r²SCAN+U predicts that a (100)-oriented AlFeO5P surface (P21/c, No. 14) (outermost layer Fe, subsurface O) has a site-projected magnetic moment of the outermost Fe atoms of 3.35 μ_B.

DFT (r2SCAN) gives a (110)-oriented Cu2O5Sr3 surface (Immm, No. 71) (outermost layer half a layer of O, subsurface Sr3Cu2O3) a site-projected magnetic moment of the outermost Cu atoms of 0.38 μ_B.

r²SCAN+U gives a (100)-oriented sarcopside-type Ni3O8P2 surface (outermost layer O, subsurface NiPO2) a site-projected magnetic moment of the outermost Ni atoms of 1.70 μ_B.

DFT (r2SCAN) predicts that a (010)-oriented cementite-type CCo3 surface (outermost layer Co, subsurface CoC) has a site-projected magnetic moment of the outermost Co atoms of 1.58 μ_B.

DFT (r2SCAN) gives a (100)-oriented Sb4V5 surface (I4/m, No. 87) (outermost layer Sb, subsurface V) a site-projected magnetic moment of the outermost V atoms of 2.00 μ_B.

DFT (r2SCAN) predicts that the (110) surface of Mn2VGa (Fm-3m) (ending in Mn2VGa over Mn2VGa) has a site-projected magnetic moment of the outermost Mn atoms of 3.77 μ_B and a site-projected magnetic moment of the outermost V atoms of 2.25 μ_B.

r²SCAN+U predicts that a (100)-oriented LaNaNiO6W surface (P21/m, No. 11) (outermost layer 2 O, subsurface O and LaNiW) has a site-projected magnetic moment of the outermost Ni atoms of 1.59 μ_B.

DFT (r2SCAN) predicts that the (101) surface of Sc2Co (I4/mcm) (ending in Sc over Co) has a site-projected magnetic moment of the outermost Co atoms of 0.93 μ_B.

DFT (r2SCAN) gives the (110) surface of Ti5Ge (Cmmm) (ending in half a plane of Ge over Ti) a site-projected magnetic moment of the outermost Ti atoms of 0.88 μ_B.

DFT (r2SCAN) gives a (111)-oriented CsCl-type CoSi surface (outermost layer half a layer of Co, subsurface Si) a site-projected magnetic moment of the outermost Co atoms of 0.10 μ_B.

DFT (r2SCAN) gives a (100)-oriented Fe2ScSi2 surface (Pbcm, No. 57) (outermost layer Si, subsurface Fe) a site-projected magnetic moment of the outermost Fe atoms of 2.50 μ_B.

DFT (r2SCAN) gives a (001)-oriented stannite-type Ag2FeS4Sn surface (outermost layer half a layer of Ag, subsurface 2 S, pattern: 2 of 2 that end so) a site-projected magnetic moment of the outermost Fe atoms of 3.30 μ_B.

DFT (r2SCAN) predicts that the (100) surface of MnNi6Ge (P4/mmm) (ending in half a plane of NiGe over 2 Ni) has a site-projected magnetic moment of the outermost Ni atoms of 0.71 μ_B and a site-projected magnetic moment of the outermost Mn atoms of 3.55 μ_B.

DFT (r2SCAN) predicts that the (11-22) surface of SrRuTaO6 (P312) (ending in O over SrRuTaO4) has a site-projected magnetic moment of the outermost Ru atoms of 0.38 μ_B.

r²SCAN+U gives the (010) surface of Ca2NiWO6 (P21/c) (ending in O over O) a site-projected magnetic moment of the outermost Ni atoms of 1.61 μ_B.

DFT (r2SCAN) gives a (112)-oriented CoFe7 surface (C2/m, No. 12) (outermost layer CoFe7, subsurface CoFe7) a site-projected magnetic moment of the outermost Fe atoms of 2.97 μ_B and a site-projected magnetic moment of the outermost Co atoms of 1.94 μ_B.

r²SCAN+rVV10 gives a (10-11)-oriented MnPSe3 surface (R-3, No. 148) (outermost layer Se, subsurface Mn, Se, Se and P) a site-projected magnetic moment of the outermost Mn atoms of 4.28 μ_B.

DFT (r2SCAN) predicts that the (310) surface of Hf4TiN5 (I4/m) (ending in Hf4TiN5 over Hf4TiN5) has a site-projected magnetic moment of the outermost Ti atoms of 0.00 μ_B.

DFT (r2SCAN) gives the (10-10) surface of GdPdSb (P63mc) (ending in PdSb over 2 Gd) a site-projected magnetic moment of the outermost Gd atoms of 7.06 μ_B.

r²SCAN+U predicts that a (010)-oriented AlO3V surface (P-1, No. 2) (outermost layer O, subsurface Al) has a site-projected magnetic moment of the outermost V atoms of 1.36 μ_B.

DFT (r2SCAN) predicts that a (105)-oriented Al10Au5Gd2Si2 surface (I4/mmm, No. 139) (outermost layer Gd, subsurface Al) has a site-projected magnetic moment of the outermost Gd atoms of 7.12 μ_B.

DFT (r2SCAN) gives a (10-10)-oriented Ba3CaO9Ru2 surface (P63/mmc, No. 194) (outermost layer half a layer of Ba2Ca2, subsurface O) a site-projected magnetic moment of the outermost Ru atoms of 1.42 μ_B.

DFT (r2SCAN) gives a (10-10)-oriented NiAs-type MnSb surface (P63/mmc, No. 194) (outermost layer Sb, subsurface 2 Mn) a site-projected magnetic moment of the outermost Mn atoms of 3.99 μ_B.

DFT (r2SCAN) gives a (001)-oriented CrRh2Te4 surface (C2/m, No. 12) (outermost layer Te, subsurface Rh) a site-projected magnetic moment of the outermost Cr atoms of 3.53 μ_B.